Computed values

monoclinic NbTaO₄(20-1) slab [P2₁]
functional: DFT (r2SCAN)
specific surface energy: 1.3 J/m^2

CdZnPBr [Pna21], (021) surface
functional: r2SCAN+rVV10
specific surface energy: 0.5 J/m^2

hexagonal Zr₄HgN₃(10-12) slab [P6₃/mmc]
functional: DFT-PBEsol
specific surface energy: 1.9 J/m^2

Mg12Ni5Ti2O21 [C2], (102) surface
functional: DFT (r2SCAN)
specific surface energy: 1.1 J/m^2

alamosite (PbSiO₃), (10-2) surface plane
functional: DFT (r2SCAN)
specific surface energy: 0.6 J/m^2

cubic CuRh₂Fe(331) slab [Fm-3m]
functional: DFT (r2SCAN)
specific surface energy: 2.3 J/m^2

triclinic K₅InC₃N₆(01-1) slab [P1]
functional: r2SCAN+rVV10
specific surface energy: 0.4 J/m^2

BeNiAl4O8 [R-3m], (10-17) surface
functional: r2SCAN+U
remark: may be polar
specific surface energy: 2.3 J/m^2

WPt4 [I4/m], (301) surface
functional: DFT (r2SCAN)
specific surface energy: 2.2 J/m^2

hexagonal Al₆Be₂Ru₃Sc(10-11) slab [P6/mmm]
functional: DFT-PBEsol
specific surface energy: 2.0 J/m^2

L21 TiFe₂Si(111) slab, spin-restricted
functional: DFT-PBEsol
remark: may be polar
specific surface energy: 3.4 J/m^2

Cs2Rb2PdTe2Cl2 [Cmmm], (110) surface, another cut
functional: r2SCAN+rVV10
remark: may be polar
specific surface energy: 0.5 J/m^2

cubic Zn₃Pt(211) slab [Pm-3n]
functional: DFT (r2SCAN)
specific surface energy: 1.3 J/m^2

tetragonal ThAl₂SrO₆(001) slab [P4/nbm]
functional: DFT (r2SCAN)
specific surface energy: 1.4 J/m^2

monoclinic GaYCaGeO₆(11-1) slab [Pm]
functional: r2SCAN+rVV10
specific surface energy: 1.8 J/m^2

tetragonal Hf₂ScCaON₃(001) slab [P4/nmm]
functional: DFT-PBEsol
specific surface energy: 0.4 J/m^2